First-principles data

We ran HSE06 + spin-orbit coupling on In0.5625Al0.4375As0.9375Sb0.0625/In0.3125Al0.0625Ga0.625As on GaP0.3125Sb0.6875(001) and found that its conduction band offset ΔEc (positive if lower in In0.5625Al0.4375As0.9375Sb0.0625) is -0.299 eV, its valence band offset ΔEv (positive if lower in In0.3125Al0.0625Ga0.625As) is -0.191 eV, its calculated Eg(In0.5625Al0.4375As0.9375Sb0.0625) is 1.168 eV and its calculated Eg(In0.3125Al0.0625Ga0.625As) is 0.678 eV. When ML PtTe2 on a Cr (100) electrode is calculated with r²SCAN+rVV10 with HSE06 band edges (remark: the sheet didn't stay whole; this method failed a lab check: a barrier's change between two contacts, against spectra), the Schottky barrier to the conduction band is 1.121 eV and the Schottky barrier to the valence band is -0.47 eV. When a film of TaNi2Ga on O-terminated diamond (001) is calculated with r²SCAN with HSE06 band edges (remark: this method failed its lab check), the Schottky barrier to the conduction band is 2.90 eV and the Schottky barrier to the valence band is 2.39 eV. When Mg3Be on amorphous HfSiO4 is calculated with r2SCAN (remark: a learned potential made the glass; this method failed a lab check: effective work function on HfO₂), the effective work function (EWF) is 3.722 eV. When the a-ZrO2–largely disordered Sr3Mo interface, interfacial oxygen 2 nm⁻² is calculated with r2SCAN (remark: a learned potential made the glass), the workfunction of the detached gate metal is 2.760 eV and the unrelaxed work of separation is 3.630 J/m². When Pb(001) on Ti2N(101) (anti-rutile structure) is calculated with r²SCAN+rVV10, the ideal work of separation is 1.89 J/m², the min(W_sep, 2γ_metal) is 0.93 J/m², the equilibrium wetting angle θeq is 0 deg and the vertical distance across the interface is 1.98 angstrom. We ran r²SCAN+rVV10 on VFeSb (110)/HgCdTe2 (100) [zincblende (110)] and found that its ideal work of separation is 1.49 J/m², its minimum interfacial distance is 2.45 angstrom and its interface dipole Δ is -0.23 eV. When Fd-3m ScNi2(110) on Ia-3 In2O3(110) is calculated with r²SCAN+rVV10 with HSE06 band edges (remark: this method failed a lab check: a barrier's change between two metals on one substrate), the Schottky barrier to the conduction band is -0.36 eV and the Schottky barrier to the valence band is 2.96 eV. When Immm Rb2PtS2(011) on P-1 Nb2Se9(010) is calculated with r²SCAN+rVV10 with HSE06 band edges, the valence band offset ΔEv (positive if lower in Nb2Se9) is -0.07 eV and the conduction band offset ΔEc (positive if lower in Nb2Se9) is 0.86 eV. We ran r²SCAN+rVV10 with HSE06 band edges on hexagonal CdSe (11-20)/BAs (110) and found that its valence band offset ΔEv (positive if lower in BAs) is -1.10 eV and its conduction band offset ΔEc (positive if lower in BAs) is -1.39 eV. We ran HSE06 + spin-orbit coupling on the InxAl1−xAs (x = 0.375)/InxGa1−xAs (x = 0.6875) heterojunction on a (001) InP substrate and found that its conduction band offset ΔEc (positive if lower in In0.375Al0.625As) is -0.800 eV, its valence band offset ΔEv (positive if lower in In0.6875Ga0.3125As) is -0.333 eV, its calculated Eg(In0.375Al0.625As) is 1.611 eV and its calculated Eg(In0.6875Ga0.3125As) is 0.477 eV. We ran r²SCAN+rVV10 with HSE06 band edges on I-43d Sc4C3(100) on P-1 HfZrO4(001) [baddeleyite (001)] and found that its valence band offset ΔEv (positive if lower in HfZrO4) is 3.67 eV and its conduction band offset ΔEc (positive if lower in HfZrO4) is -0.73 eV. When a film of VNi3 on InGaAs2 (001) is calculated with r2SCAN, the interface energy is 0.66 J/m². We ran r²SCAN+rVV10 with dielectric-dependent hybrid r²SCAN band edges on F-43m AlAs(110) on P-4m2 InGaAs2(100) [zincblende (110)], fit 2 (remark: not checked against measurements) and found that its valence band offset ΔEv (positive if lower in InGaAs2) is -0.88 eV and its conduction band offset ΔEc (positive if lower in InGaAs2) is 0.77 eV. We ran r²SCAN with HSE06's opening on amorphous SiO2/largely crystalline HfO2 with an oxide layer whose cations are 50% Al and 50% Mg (remark: a learned potential made the glass) and found that its calculated slab Eg is 4.909 eV. When tetragonal ZrO2 (100) (distorted by relaxation)/Ag (110) is calculated with r²SCAN+rVV10 (remark: this method missed its lab check), the film material's bulk static relative permittivity normal to the interface is 65.0 and the bulk ε∞,zz of the film material (z along the film normal) is 5.29.